Calculated properties

cubic YGa3 intermetallic (space group Pm-3m)
functional: rev-vdW-DF2
atomic volume: 19.5 Å3/atom